initially clean Al(110) with 4.4 Br atoms added per nm², recoil ejection of AlBr from the surface, kick along the outward normal to the group AlBr as a whole with ligands that it shared with its neighbours, which has 7 Al-Al and 1 Br-Al bonds to the surface and whose Al lies 2.40 Å below the highest atom, 0.90 nm² cell at 0 K, one trajectory after a recoil of 2.917 eV
functional: r2SCAN molecular dynamics
out-of-plane translational kinetic energy of the AlBr group at time 23.44 fs: 2.45 eV
out-of-plane translational kinetic energy of the AlBr group at time 50.71 fs: 1.77 eV
out-of-plane translational kinetic energy of the AlBr group at time 77.98 fs: 1.32 eV
out-of-plane translational kinetic energy of the AlBr group at time 116.94 fs: 0.89 eV
out-of-plane translational kinetic energy of the AlBr group at time 159.8 fs: 0.59 eV
out-of-plane translational kinetic energy of the AlBr group at time 210.44 fs: 0.39 eV